Calculated properties

* Na₂Cu₂BrClI₂ (P3m1), 2 + 2 superlattice: DFT-PBEsol hole mass (harmonic mean over directions) 0.621 m_e